Simulation summary

Calculations on a neutral S atom on C's site in H-saturated diamond(110) (1.07 nm² cell) with rev-vdW-DF2//r2SCAN+rVV10 (remark: r2SCAN+rVV10 missed its lab check; a carrier lies partly on the slab's underside; its electronic state is in doubt; the reference's carrier lies at the surface, so it depends on that one's depth) yield a segregation energy from the fifth atomic layer to the top atomic layer (negative if favourable) of -5.70 eV, an energy of segregation to atomic layer 3 from atomic layer 5 (negative values favor segregation) of -0.54 eV and an energy of segregation from the 5th to the 4th atomic layer (negative when favoured) of -0.09 eV. Calculations on a neutral Si atom on C's site in H-saturated diamond(110) (1.07 nm² cell) with rev-vdW-DF2//r2SCAN+rVV10 (remark: r2SCAN+rVV10 missed its lab check) yield a segregation energy from the fifth atomic layer to the top atomic layer (negative if favourable) of -2.02 eV, a segregation energy from the fifth to the second atomic layer (negative if favorable) of -0.77 eV, an energy of segregation to atomic layer 3 from atomic layer 5 (negative values favor segregation) of -0.19 eV and an energy of segregation from the 5th to the 4th atomic layer (negative when favoured) of -0.04 eV. With rev-vdW-DF2//r2SCAN+rVV10, we obtain for a neutral P atom on C's site in hydrogen-covered (11-20) surface of 4H-SiC (1.07 nm² cell) (remark: r2SCAN+rVV10 missed its lab check) a segregation energy from the fifth atomic layer to the top atomic layer, negative if favourable of -1.09 eV, a segregation energy from the fifth atomic layer to the second atomic layer (negative if favourable) of -0.36 eV, a third-layer segregation energy relative to the fifth layer, negative if favourable of -0.04 eV, a segregation energy from the fifth atomic layer to the fourth atomic layer (negative if favourable) of -0.02 eV and a segregation energy from the fifth atomic layer to the top atomic layer, with that site's H gone to the gas as ½ H2 (negative if favourable) of -2.58 eV.